Computed values

Zr4AlC2 (Cmcm) / r²SCAN / Drude plasma frequency: 3.4 eV / Fermi-surface rms of the electron group velocity: 0.41 ×10⁶ m/s / total DOS at the Fermi level (both spins): 0.44 per eV per atom / λ_e-ph: 0.36 / transport electron-phonon coupling constant: 0.41 / phonon energy at 50% of the integrated transport EPC strength λ_tr: 22 meV
ScIr2In (P4/mmm) / PBEsol+SOC / Drude plasma frequency: 2.9 eV / Fermi-surface rms of the electron group velocity: 0.53 ×10⁶ m/s / total DOS at the Fermi level (both spins): 0.19 per eV per atom / λ_e-ph: 0.10 / transport electron-phonon coupling constant: 0.10 / phonon energy at 50% of the integrated transport EPC strength λ_tr: 13 meV
KAu5 (P6/mmm) / PBEsol+SOC / Drude plasma frequency: 5.1 eV / Fermi-surface rms of the electron group velocity: 0.93 ×10⁶ m/s / logarithmic average phonon frequency ω_log: 7.9 meV / ħω̄_2: 9.2 meV / EPC constant λ × second moment of the phonon energy ⟨ω²⟩: 21 meV² / phonon energy at which the cumulative electron-phonon coupling λ(ω) reaches half its total: 7.5 meV
rutile-type chromium dioxide / PBEsol / ħω_p (majority spin): 2.1 eV / majority-spin density of states at the Fermi level: 0.29 per eV per atom / e–ph coupling parameter λ_maj of majority-spin electrons: 0.58 / majority-spin transport electron-phonon coupling constant: 0.53
Li2AgSn (F-43m) / r²SCAN / Drude plasma frequency: 6.6 eV / Fermi-surface rms of the electron group velocity: 1.06 ×10⁶ m/s / logarithmic average phonon frequency ω_log: 13 meV / ħω̄_2: 21 meV / EPC constant λ × second moment of the phonon energy ⟨ω²⟩: 160 meV² / phonon energy at which the cumulative electron-phonon coupling λ(ω) reaches half its total: 14 meV
hafnium silicon selenide (HfSiSe) (P4/nmm) / PBEsol+SOC / Drude plasma frequency in the a direction: 2.8 eV / plasma frequency ω_p along c: 1.7 eV
LiTbCu2P2 (P-3m1) / r²SCAN / Drude plasma frequency: 2.0 eV / Fermi-surface rms of the electron group velocity: 0.64 ×10⁶ m/s / total DOS at the Fermi level (both spins): 0.05 per eV per atom / λ_e-ph: 0.12 / transport electron-phonon coupling constant: 0.13 / phonon energy at 50% of the integrated transport EPC strength λ_tr: 15 meV
alpha-ZrSi (Pnma) / r²SCAN / Drude plasma frequency in the a direction: 2.9 eV / plasma frequency along the b axis: 2.8 eV / plasma frequency ω_p along c: 2.9 eV